[DD-PBE0] substitutional H on an O site in amorphous gallium zinc oxide (Ga/Zn = 1/2), mean over sites, Fermi level at the conduction band minimum, against ½O2 and ½H2 (remark: a learned potential made the glass; not checked against measurements): charged-state formation energy (q = +1) = 4.08 eV